First-principles data

With DFT-r2SCAN, we obtain for CoCuPt8 in #65 a mean distance from Cu to its 12 nearest neighbours of 2.675 Å.

With DFT-PBEsol, we obtain for Co2FeCu7 in #6 a mean distance from Cu to its 12 nearest neighbours of 2.511 Å and a mean distance from Fe to its 12 nearest neighbours of 2.494 Å.

Calculations on Mg4Cu3AgAl4 in #10 with DFT-r2SCAN yield a mean distance from Cu to its 12 nearest neighbours of 2.793 Å and a mean distance from Ag to its 12 nearest neighbours of 2.828 Å.

Calculations on Ni9CuAg2 in #12 with DFT-r2SCAN yield a mean distance from Cu to its 12 nearest neighbours of 2.604 Å and a mean distance from Ag to its 12 nearest neighbours of 2.614 Å.

Calculations on Ni9Cu2Ag in C2/m with DFT-r2SCAN yield a mean distance from Cu to its 12 nearest neighbours of 2.548 Å and a mean distance from Ag to its 12 nearest neighbours of 2.559 Å.

Calculations on NiCuAg3 in #8 with DFT-r2SCAN yield a mean distance from Cu to its 12 nearest neighbours of 2.742 Å and a mean distance from Ag to its 12 nearest neighbours of 2.758 Å.

With DFT-r2SCAN, we obtain for RhCu2Ag2 in #12 a mean distance from Cu to its 12 nearest neighbours of 2.721 Å and a mean distance from Ag to its 12 nearest neighbours of 2.739 Å.

With DFT-r2SCAN, we obtain for Co9Cu2Pd in #71 a mean distance from Cu to its 12 nearest neighbours of 2.510 Å.

With DFT-r2SCAN, we obtain for Ti2W2Co2CuPt in #69 a mean distance from Cu to its 12 nearest neighbours of 2.685 Å.